{"compound": "Ga3ZnY4", "space_group": "Imm2", "system": "(010) facet, 8.6 Å slab", "method": "hybrid DFT (HSE06)", "workfunction [eV]": 3.3}
{"compound": "Zn3Cu2Ag", "space_group": "P4/mmm", "system": "(110) facet, 8.0 Å slab", "method": "N12", "remark": "doubtful", "density of electronic states g(E) within roughly 0.2 eV on either side of the Fermi level [states/eV per atom]": 0.405}
{"compound": "ZnAgMn", "space_group": "P4/nmm", "method": "optPBE-vdW", "remark": "doubtful: it includes the strain energy of another functional's geometry", "E_f [eV/atom]": 0.0}
{"compound": "ZnNi2V", "space_group": "Cmmm", "method": "DFT (PBEsol)", "density of electronic states g(E) within roughly 0.4 eV on either side of the Fermi level [states/eV per atom]": 0.711, "shear modulus (VRH average) [GPa]": 91.33, "Hill-averaged Young's modulus [GPa]": 237.3, "Poisson's ratio (Voigt–Reuss–Hill average)": 0.299, "longitudinal acoustic velocity (polycrystalline average) [km/s]": 6.136, "speed of sound (shear waves, polycrystal) [km/s]": 3.284}